{"compound": "TaAu3", "space_group": "Pmmn", "method": "PBEsol", "lowest zone-center optical phonon frequency (negative if imaginary) [cm^-1]": 58.03}
{"compound": "Zr₃S₂Se₄", "space_group": "R3, no. 146", "system": "+1% uniaxial deformation along [0001]", "method": "GFN1-xTB (tight binding)", "remark": "doubtful: it relaxed to a cell whose proportions differ from the given one's by over 8%", "lowest zone-center optical phonon frequency (negative if imaginary) [cm^-1]": 48.55}